DFT results

Calculations on the first intermediate in the aqueous cleavage of the Si-Ge bond of SiF₃-Ge(GeH₃)₃ (a cluster model of SiGe) by water (3 further explicit waters, in pure water, associative path; at this point: adduct) with B3LYP-D4/C-PCM yield a distance between the central Si and the leaving Ge of 2.393 Å, a Si-O bond length (entering group) of 1.695 Å and a ∠(new ligand–central atom–leaving group) of 124 °. With B3LYP-D4/C-PCM, we obtain for intermediate 2 for HF₂⁻/NH₄⁺ cleavage of the Si–Ge bond in SiH(GeH₃)(OH)–GeH₃, a cluster model of SiGe, in water (3 further explicit waters, etchant at 1 mol/L, its parts already together, associative path; at this point: with the bond broken and a new group on the center) a distance between the central Si and the leaving Ge of 4.295 Å, a Si-F bond length (entering group) of 1.634 Å and a ∠(new ligand–central atom–leaving group) of 96 °. With B3LYP-D4/C-PCM, we obtain for the first transition state in the aqueous oxidation of the Si-Ge bond of Si(OH)2-Ge on an edge of a ten-atom cage cut from silicon and capped with H, as on a (100) face, with Si elsewhere (a cluster model of SiGe) by HO2⁻ (3 further explicit waters, etchant at 1 mol/L, multistep oxidation; at this point: Si-O forms) a distance between the central Si and the leaving Ge of 2.425 Å, a magnitude of the imaginary vibrational frequency of 59 cm-1, a silicon–oxygen separation along the forming bond of 2.561 Å and a bond angle between the attacking and departing groups of 174 °. Calculations on the first-formed intermediate in the aqueous reaction of HF₂⁻ with the SiGe model cluster Si(GeH₃)(SiH₃)(OH)-GeH₃ that breaks the silicon–germanium bond (3 further explicit waters, etchant at 1 mol/L, associative path; at this point: adduct) with B3LYP-D4/C-PCM yield a distance between the central Si and the leaving Ge of 2.553 Å, a Si-F bond length (entering group) of 1.809 Å and a ∠(new ligand–central atom–leaving group) of 176 °. With B3LYP-D4/C-PCM, we obtain for the first-formed intermediate in the aqueous reaction of OH⁻ with the SiGe model cluster Si(GeH₃)(OH)F-GeH₃ that breaks the silicon–germanium bond (3 further explicit waters, etchant at 1 mol/L, associative path; at this point: adduct) a distance between the central Si and the leaving Ge of 2.408 Å. With B3LYP-D4/C-PCM, we obtain for the first intermediate in the aqueous cleavage of the Si-Ge bond of SiH3-GeH3 (a cluster model of SiGe) by F⁻ with NH4⁺ (3 further explicit waters, etchant at 1 mol/L, its parts already together, associative path; at this point: adduct) a distance between the central Si and the leaving Ge of 2.541 Å, a Si-F bond length (entering group) of 1.837 Å and a ∠(new ligand–central atom–leaving group) of 177 °. Calculations on transition state 2 for aqueous-phase rupture of the Si–Ge bond by HF plus H₃O⁺ in a SiH(OH)₂-GeH₃ cluster representing SiGe (3 further explicit waters, etchant at 1 mol/L, its parts already together, associative path; at this point: Si-Ge breaks) with B3LYP-D4/C-PCM yield a distance between the central Si and the leaving Ge of 3.245 Å and a magnitude of the imaginary vibrational frequency of 78 cm-1. With B3LYP-D4/C-PCM, we obtain for the first transition state in the aqueous cleavage of the Si-Ge bond of SiH3-GeH3 (a cluster model of SiGe) by OH⁻ with N(CH3)4⁺ (3 further explicit waters, etchant at 1 mol/L, its parts already together, associative path; at this point: Si-O forms) a distance between the central Si and the leaving Ge of 2.383 Å, a magnitude of the imaginary vibrational frequency of 106 cm-1, a silicon–oxygen separation along the forming bond of 2.419 Å and a bond angle between the attacking and departing groups of 80 °.